DFT results

At the rev-vdW-DF2 level, the band of the O-H stretch of hydrogen-bonded OH bonded to two Hf (2 modes per cell) at the reacting site before the step OH* + EtSH → SEt* + H2O on hydroxylated monoclinic HfO2(-111) with terminal and bridging OH densities of 2.3 and 2.3 nm⁻² respectively (1.3 nm² cell) (remark: not checked against measurements) shows an infrared intensity (per cell, field normal to the surface) of 74 km/mol. At the r2SCAN with semicore states level, a Zn atom (bonded to 5 O at 2.01 to 2.13 Å) in amorphous indium gallium zinc oxide with an atomic ratio of In:Ga:Zn = 2:1:1 (defect-free, quenched sample 1) (remark: such values missed their lab check; a learned potential made the glass) shows a quadrupole coupling C_Q of ⁶⁷Zn of -12.9 MHz. According to RPBE on r2SCAN geometries, an Y atom inserted into amorphous Ti37Al27C36 (relaxed from the largest voids, mean over sites) (remark: not checked against measurements; a learned potential made the glass) has a solution energy (against bulk Y) of -0.08 eV. According to r²SCAN, an excess oxygen atom in a-TiN (mean over cells, without zero-point energy) (remark: not checked against measurements; a most stable site has a host atom moved to another place, and a lower one may have been missed; a learned potential made the glass) has a solution energy at the most stable site (per atom, from triplet O2 gas) of -4.94 eV. At the r2SCAN-D4//ωB97X-D3(BJ) level, the gas-phase ligand exchange via proton transfer AlCl3 + CH3CH(CH3)OH → Al(CH3CH(CH3)O)Cl2 + HCl shows a reaction enthalpy at 298 K of 12.6 kJ/mol. According to HSE, an O vacancy near the interface of monoclinic HfO2(001) on amorphous SiO2 (0.2 Å into the monoclinic HfO2 from interface 1, at a site bonded to 2 Hf + 1 Si) (remark: one site in one model; the defect moves or rebonds away from this site; this method missed its lab check; includes rebonding) has a mass-weighted displacement ΔQ between the charge states (+2/0) of 23.9 amu^½ Å. According to optB88-vdW//r2SCAN+rVV10, the reaction O-H* + Mo(MeCp)(CO)2(NO) → O-Mo(CO)2(NO)* + MeCpH (Mo(MeCp)(CO)2(NO) = dicarbonyl(methylcyclopentadienyl)(nitrosyl)molybdenum) at a full inhibitor layer of aniline (bound by aniline + OH* → C6H6N* + H2O; 4.5 per nm²) on amorphous Al2O3 surface with an OH density of 7.2 nm⁻² (1.11 nm² cell) (remark: not checked against measurements; from a constrained structure, not a true saddle; one patch of a glass that a learned potential made; the slab has a lower form) has a transition-state energy (relative to the separated reactants) of 6.98 eV, an activation barrier (from the adsorbed state) of 7.74 eV and a shift of the transition-state energy by the inhibitor (inhibited less uninhibited surface, each at its best site) of 6.99 eV. At the r2SCAN ΔSCF level, the O atom (of those within 4 Å) whose 1s level changes most at interstitial H (charge -1) in amorphous In-Zn oxide (In:Zn = 1:1) (remark: not checked against measurements; a learned potential made the glass; without the cell's charged background, about 0.2 eV higher per unit of positive charge; some sites may ionize in a larger cell; some sites include a lasting rearrangement of the glass; most sites probably have a lower form) shows a core-level O 1s binding-energy shift (relative to its element's mean in the defect-free film, mean over 16 sites) of -0.40 eV, a core-level O 1s binding-energy shift (relative to its element's mean in the defect-free film, lowest of 16 sites) of -1.09 eV, a core-level O 1s binding-energy shift (relative to its element's mean in the defect-free film, highest of 16 sites) of 0.16 eV, a core-level O 1s binding-energy shift (relative to its element's mean in the defect-free film, mean over the 3 sites where it's bonded to 2 In and 1 Zn) of -0.38 eV, a core-level O 1s binding-energy shift (relative to its element's mean in the defect-free film, mean over the 4 sites where it's bonded to 2 In and 2 Zn) of -0.36 eV and a core-level O 1s binding-energy shift (relative to its element's mean in the defect-free film, mean over the 3 sites where it's bonded to 3 In and 1 Zn) of -0.51 eV. According to r2SCAN with semicore states, an O atom (bonded to 3 In and 1 Ga at 1.88 to 2.22 Å) in amorphous In-Ga-Zn oxide (In:Ga:Zn = 1:2:1) (defect-free, quenched sample 4) (remark: such values missed their lab check; a learned potential made the glass; the sign means little, as η is near 1) has a quadrupole coupling C_Q of ¹⁷O of -2.15 MHz. At the ωB97M-V/SMD//B3LYP-D4 with no outer waters level, the neutral complex [Ni(C4H5NO4)(H2O)3] in water (octahedral, triplet, ligand bound by 1 amine N and 2 carboxyl O; ligand, in any protonation state: iminodiacetate) shows an intrinsic atomic orbital charge on Ni of 1.36 e, an intrinsic atomic orbital charge on the iminodiacetate ligand of -1.61 e, a mean intrinsic atomic orbital charge per water ligand of 0.09 e, an intrinsic atomic orbital charge on the most positive H of 0.432 e and a spin population on Ni of 1.75. At the PBEsol on HSE06 geometries level, an As-for-Si substitution (As_Si) in low quartz (SiO2) (charge 0, spin 1/2, about C2 symmetry, nucleus: Si with 4 O at 1.60 to 1.62 Å, 4.55 Å from the atom with the most spin, mean of 2 alike) (remark: this charge is never the stable one; the isotropic part lacks core polarization) shows an isotropic ²⁹Si hyperfine coupling a of 0.82 MHz and an axial ²⁹Si hyperfine coupling b (A∥ = a + 2b) of -0.21 MHz. At the rev-vdW-DF2 level, a parallel bilayer of SnSe2 on HfSe2 in AbC AbC stacking (sites lettered from the bottom, anions in capitals, strained to a common lattice) (remark: not checked against measurements) shows a valence band maximum relative to the vacuum above of -5.870 eV and a conduction band minimum relative to the vacuum above of -5.430 eV. According to rev-vdW-DF2, the surface reaction SiHN(C(CH3)(NCH3))(CH3)(ads) → SiN(C(CH3)(NCH3))(CH3)(ads) + H(ads) on Ru(0001) has a Si-H distance in the transition state (breaking bond) of 2.10 Å, a magnitude of the transition state's imaginary frequency (rigid slab) of 357 cm-1, a net Bader charge on the adsorbate in the transition state of -0.26 e and a zero-point correction to the forward barrier of -0.08 eV. At the ωB97M-V//ωB97X-D3(BJ) level, the gas-phase dissociation SiMe2Cl2 → SiMe2Cl + Cl (remark: not checked against measurements) shows a bond dissociation energy at 0 K of 5.03 eV. At the r²SCAN level, an O atom (bonded to 2 Ga and 1 Zn at 1.82 to 1.95 Å) in amorphous Ga-Zn oxide (Ga:Zn = 2:1) (defect-free, quenched sample 1) (remark: such values missed their lab check; a learned potential made the glass) shows a quadrupole coupling C_Q of ¹⁷O of 4.26 MHz and a field-gradient asymmetry η of 0.79. According to ωB97M-V//ωB97X-D3(BJ), gaseous Zn(tBu)2 (name: bis(tert-butyl)zinc) has a C 2p share of the orbital emptied by vertical ionization of 70 %, a H 1s share of the orbital emptied by vertical ionization of 20 %, a C 2s share of the orbital emptied by vertical ionization of 6 %, a share of the orbital emptied by vertical ionization that lies outside the free atoms' occupied shells of 5 % and a root-mean-square radius of the orbital emptied by vertical ionization of 2.5 Å. At the binary-encounter-Bethe (BEB) theory on Hartree-Fock orbitals with an ωB97M-V threshold level, gaseous 4-CF3C6H4NH2 (name: 4-(trifluoromethyl)aniline) (remark: not checked against measurements) shows an electron energy at the peak of the ionization cross section of 89 eV. At the a collision-limit estimate on PBE0-D3(BJ) level, the gas-phase reaction Mo(iPr-amd)3 → Mo(iPr-amd)2 + iPr-amd (iPr-amd: N,N'-diisopropylacetamidinato) (remark: not checked against measurements) shows a log10 of an upper bound on the high-pressure rate constant in s⁻¹ (200 °C) of -17.0, a log10 of an upper bound on the high-pressure rate constant in s⁻¹ (300 °C) of -10.1 and a log10 of an upper bound on the high-pressure rate constant in s⁻¹ (400 °C) of -5.3. At the transition-state theory on optB88-vdW//r2SCAN+rVV10 level, the reaction Si-H* + Ru(PhEt)(Et-chd) → Si-Ru(Et-chd)(PhEt·H)* (Ru(PhEt)(Et-chd) = (1-ethyl-1,4-cyclohexadiene)(ethylbenzene)ruthenium) on Si(100)-(2×1), with one H on each dimer atom (1.18 nm² cell, gas at 10 Pa) (remark: r2SCAN+rVV10 missed its lab check on sticking probabilities; a higher saddle may lie on the way; a lower path may exist; crowded by its periodic images; with estimated vibrations) shows a log10 of the rate constant of the reaction from the adsorbed state in s⁻¹ (250 °C) of -0.5. At the rev-vdW-DF2 on r2SCAN+rVV10 geometries level, one Sr atom on free-standing pristine monolayer 1T-SnS2 (remark: the same calculation in r2SCAN+rVV10 missed its lab check) shows a binding energy (at its deepest site, against the free atom, positive if bound) of 4.11 eV and an energy relative to the free atom (at the transition state for passing through) of -1.69 eV. According to r2SCAN ΔSCF, an O atom (neighbours Zn at 2.00 Å (which has 4 O), Zn at 2.08 Å (5 O), In at 2.11 Å (4 O), In at 2.15 Å (4 O); 2.41 Å from the defect) at an O vacancy holding one H (charge +1; as H on metal; the missing O was bonded to 4 In; nearest metals In at 2.2 Å, In at 2.2 Å, In at 2.5 Å, In at 3.1 Å and Zn at 3.4 Å) in amorphous indium gallium zinc oxide with an atomic ratio of In:Ga:Zn = 10:1:1 (remark: not checked against measurements; a learned potential made the glass; without the cell's charged background, about 0.2 eV higher per unit of positive charge) has a core-level O 1s binding-energy shift (relative to its element's mean in the defect-free film) of 0.61 eV. At the RPBE level, diffusion of the Cu vacancy along the (211) twin boundary in θ-CuAl2 (remark: not checked against measurements) shows a migration barrier (along [01-1]) of 0.67 eV, a migration barrier (in the plane, perpendicular to [01-1]) of 0.67 eV, a migration barrier in the easiest direction minus the bulk's of 0.01 eV and a migration barrier in the easiest direction minus the bulk's, plus the segregation energy of -0.29 eV. At the CCSD(T)//ωB97X-D3(BJ) level, the gas-phase dissociative electron attachment e⁻ + tBuF → CH3CF(CH2)CH3 + H⁻ (parent molecule: tert-butyl fluoride) (remark: not checked against measurements) shows a thermochemical threshold energy at 0 K of 3.67 eV. According to RPBE on rescaled r2SCAN geometries, a free-standing (100) slab, 0.38 nm thick, of Rh (space group Fm-3m) (2 atomic layers) (remark: functionals differ widely on its moments) has a largest atomic magnetic moment of 0.41 μB and a net sum of the atomic magnetic moments (per 2-atom cell) of 0.82 μB. At the rev-vdW-DF2 level, one Y atom on free-standing monolayer 1H-TaS2 with O in place of one S of the upper face (remark: the same calculation in r2SCAN+rVV10 missed its lab check) shows a binding energy (at its deepest site, against the free atom, positive if bound) of 7.28 eV, an energy relative to the free atom (at the transition state for passing through) of -2.84 eV, an energy relative to bulk Y (at its deepest site) of -3.05 eV, an energy relative to bulk Y (at the transition state for passing through) of 1.39 eV, an energy relative to an adatom on the pristine sheet (at its deepest site) of -0.62 eV and an energy relative to an adatom on the pristine sheet (at the transition state for passing through) of 3.82 eV. At the GGA-PBEsol level, chromium-doped ZrO2, monoclinic P21/c polymorph, 6.25% cation-site substitution, 1.56% of O sites vacant as compensation (stress-free, one quasi-random Zr30Cr2O63 cell) (remark: not checked against measurements) shows a mean optical permittivity of 5.36. At the r2SCAN ΔSCF level, an O atom (neighbours Zn at 1.99 Å (which has 4 O), In at 2.18 Å (6 O), In at 2.20 Å (5 O), In at 2.20 Å (5 O); 2.79 Å from the defect) at an O vacancy holding one H (charge +1; as H on metal; the missing O was bonded to 3 In and 1 Zn; nearest metals Zn at 1.8 Å, In at 2.2 Å, In at 2.3 Å, In at 2.5 Å and In at 3.6 Å) in amorphous indium gallium zinc oxide with an atomic ratio of In:Ga:Zn = 5:1:3 (remark: not checked against measurements; a learned potential made the glass; without the cell's charged background, about 0.2 eV higher per unit of positive charge) shows a core-level O 1s binding-energy shift (relative to its element's mean in the defect-free film) of -0.08 eV. At the RPBE//r2SCAN+rVV10 level, the reaction Zr(hfac)2* + F* + Hhfac(g) → Zr(hfac)3* + HF(g) at the added Zr atom (originally bonded to 6 F) on β-ZrF4(100) carrying one extra ZrF4 formula unit (1.54 nm² cell) (remark: not checked against measurements; crowded by its periodic images) shows a reaction energy of the ligand's uptake of 1.26 eV. At the PBE0-D3(BJ)//ωB97X-D3(BJ) level, the gas-phase protolysis RuCp2 + HI → RuCpI + CpH (remark: the same calculation in ωB97M-V missed its lab check on activation energies; the saddle lies below the separated products) shows an activation enthalpy at 298 K (from separated reactants, singlet path) of 108.9 kJ/mol. At the HSE06 ΔSCF on r2SCAN geometries level, a metal with a share of the trapped electrons at interstitial H (charge -1; with two electrons trapped on metals) in amorphous indium gallium zinc oxide with an atomic ratio of In:Ga:Zn = 2:3:1 (remark: not checked against measurements; a learned potential made the glass; without the cell's charged background, about 0.2 eV higher per unit of positive charge; most sites may ionize in a larger cell; some sites include a lasting rearrangement of the glass; most sites are probably less stable than at charge +1) shows a core-level In 3d binding-energy shift (relative to its element's mean in the defect-free film, mean over 7 sites where that is In) of -0.63 eV, a core-level In 3d binding-energy shift (relative to its element's mean in the defect-free film, lowest of 7 sites where that is In) of -1.33 eV and a core-level In 3d binding-energy shift (relative to its element's mean in the defect-free film, highest of 7 sites where that is In) of -0.38 eV. According to CCSD(T)//ωB97X-D3(BJ), the gas-phase dissociative ionization e⁻ + BF(NH2)2 → B(NH2)2⁺ + F + 2 e⁻ (remark: not checked against measurements) has a thermochemical threshold energy at 0 K of 13.05 eV. According to transition-state theory on optB88-vdW//r2SCAN+rVV10, the reaction Ru(tmm)(CO)3 → C7H5O3Ru* + H* (by C-H scission; Ru(tmm)(CO)3 = tricarbonyl(trimethylenemethane)ruthenium) at a full inhibitor layer of 3-hexyne (bound by hexyne → C6H9* + ½ H2; 3.4 per nm²) on bare Co(0001) slab (1.47 nm² cell, gas at 10 Pa) (remark: not checked against measurements; from a constrained structure, not a true saddle; the top may be a constrained point on the way into the layer; with estimated vibrations) has a Arrhenius activation energy of the reaction from the adsorbed state (250 °C) of 2.35 eV, a log10 of the rate constant of the reaction from the adsorbed state in s⁻¹ (250 °C) of -11.4, a log10 of the reverse rate constant in s⁻¹ (250 °C) of 9.3 and a log10 of the reaction probability per collision (250 °C) of -24.0.